Computed values

[SevenNet-0 (machine-learned potential)] orthorhombic In2AlNAs2 in Imm2, No. 44, (100)-oriented surface, thickness t = 7.7 Å: surface energy = 0.29 J m-2
[PET-MAD-S 1.6 (machine-learned potential)] SnGeSeTe in R3m (remark: doubtful: it relaxed to a cell whose proportions differ from the given one's by over 8%): heat of formation = -0.22 eV atom⁻¹
[PBE] zinc-blende InSb in F-43m, No. 216, (110)-oriented surface, thickness t = 18.8 Å: E_vac − E_CBM = 4.24 eV [lab value: electron affinity 4.59 eV (single crystal, (110) face, photoelectric threshold minus gap)]
[r2SCAN+rVV10] Cu2InGaO4 in Pmma, Hg substituting for Ga, 1 in 4: total spin moment m_s of the cell = 1 Bohr magnetons, largest single-site spin moment (m_max) = 0.115 Bohr magnetons